{"compound": "Gd₂Si₂O₇ (gadolinium pyrosilicate)", "space_group": "P1̄", "system": "(011̄) face, top layer 3 O, then O, from the bulk band edges", "method": "r²SCAN", "valence band maximum below the vacuum level [eV]": 7.53}
{"compound": "KO₃ (potassium ozonide)", "space_group": "I4/mcm", "system": "(110) face, top layer a half layer of K, then O, from the bulk band edges", "method": "HSE06", "valence band maximum below the vacuum level [eV]": 5.39}
{"compound": "CaZrO₃ (calcium zirconium oxide)", "space_group": "R3̄c", "system": "(101̄1) face, top layer CaO, then O, from the bulk band edges", "method": "r²SCAN", "valence band maximum below the vacuum level [eV]": 6.28}
{"compound": "Ba₂YInTe₅ (100)", "space_group": "Cmc2₁", "system": "top layer Ba₂YInTe₅, then Ba₂YInTe₅, from the bulk band edges", "method": "HSE06", "valence band maximum below the vacuum level [eV]": 5.00}
{"compound": "K₂VO₂F₃ (100)", "space_group": "Pnma", "system": "top layer a half layer of F, then KF, from the bulk band edges", "method": "r²SCAN", "valence band maximum below the vacuum level [eV]": 6.34}
{"compound": "Cu4TiTe4", "space_group": "I-42m", "system": "(112) surface, ending in Ti over 4 Te, from the bulk band edges", "method": "HSE06", "valence band maximum below the vacuum level [eV]": 4.57}
{"compound": "BeS (beryllium sulphide)", "space_group": "P4₂/mnm", "system": "(110) face, top layer a half layer of Be₂S₂, then Be, from the bulk band edges", "method": "HSE06", "valence band maximum below the vacuum level [eV]": 7.04}
{"compound": "Nd(ClO4)3", "space_group": "P63/m", "system": "(10-10) surface, ending in half a plane of O over half a plane of O and Cl, from the bulk band edges", "method": "r²SCAN", "remark": "4f levels left out", "valence band maximum below the vacuum level [eV]": 9.29}
{"compound": "FePS (001)", "space_group": "P2₁/c", "system": "top layer P, then S, from the bulk band edges", "method": "r²SCAN", "valence band maximum below the vacuum level [eV]": 5.60}
{"compound": "antifluorite lithia (110)", "system": "top layer Li₂O, then Li₂O, from the bulk band edges", "method": "r²SCAN", "valence band maximum below the vacuum level [eV]": 5.17}
{"compound": "ordered In₀.₅Ga₀.₅N (101)", "space_group": "I4̄2d", "system": "top layer a half layer of N, then In, from the bulk band edges", "method": "HSE06", "valence band maximum below the vacuum level [eV]": 6.04}
{"compound": "anti-Ruddlesden–Popper Ba₄As₂O (101)", "space_group": "I4/mmm", "system": "top layer BaO, then Ba, from the bulk band edges", "method": "HSE06", "valence band maximum below the vacuum level [eV]": 2.22}
{"compound": "ordered Hg₀.₅Cd₀.₅Te (112)", "space_group": "P4̄m2", "system": "top layer HgCdTe₂, then HgCdTe₂, from the bulk band edges", "method": "HSE06", "valence band maximum below the vacuum level [eV]": 5.45}
{"compound": "AgCuZrTe₃ (401̄)", "space_group": "C2/m", "system": "top layer Te, then Cu and Te, from the bulk band edges", "method": "r2SCAN+rVV10", "valence band maximum below the vacuum level [eV]": 4.86}
{"compound": "cubic hafnium pyrophosphate (100)", "space_group": "Pa3̄", "system": "top layer O, then P, from the bulk band edges", "method": "HSE06", "valence band maximum below the vacuum level [eV]": 10.92}
{"compound": "BaCu₂SnSe₄ (BCTSe)", "space_group": "Ama2", "system": "(010) face, top layer Se, then Sn, from the bulk band edges", "method": "r2SCAN+rVV10", "valence band maximum below the vacuum level [eV]": 5.30}
{"compound": "Ca₄Bi₆O₁₃ (120)", "space_group": "Amm2", "system": "top layer 3 O, then Ca, from the bulk band edges", "method": "HSE06", "valence band maximum below the vacuum level [eV]": 5.95}
{"compound": "chalcopyrite BeSnAs2", "space_group": "I-42d", "system": "(101) surface, ending in half a plane of As over Sn, from the bulk band edges", "method": "r²SCAN", "valence band maximum below the vacuum level [eV]": 4.75}
{"compound": "arsenopyrite-type RuSbTe (010)", "system": "top layer SbTe, then 2 Ru, from the bulk band edges", "method": "r²SCAN", "valence band maximum below the vacuum level [eV]": 4.91}
{"compound": "Zr₃SnO₈ (211)", "space_group": "P4̄3m", "system": "top layer O (out of ZrSnO₂), then O, a half layer of O and 2 Zr, from the bulk band edges", "method": "r²SCAN", "valence band maximum below the vacuum level [eV]": 7.90}
{"compound": "K₆CoS₄ (112̄0)", "space_group": "P6₃mc", "system": "top layer K, then KS, from the bulk band edges", "method": "HSE06", "valence band maximum below the vacuum level [eV]": 3.13}
{"compound": "Bi₂OS₂ (150)", "space_group": "Cmc2₁", "system": "top layer BiS, then Bi, from the bulk band edges", "method": "r²SCAN", "valence band maximum below the vacuum level [eV]": 5.11}
{"compound": "nowackiite (Cu₆Zn₃As₄S₁₂)", "system": "(011̄2) face, top layer CuS, then CuS and Zn, from the bulk band edges", "method": "HSE06", "valence band maximum below the vacuum level [eV]": 5.55}
{"compound": "BaRe₂O₈·H₂O (001)", "space_group": "P1̄", "system": "top layer a half layer of H, then a half layer of O, a half layer of H and O, from the bulk band edges", "method": "HSE06", "valence band maximum below the vacuum level [eV]": 8.68}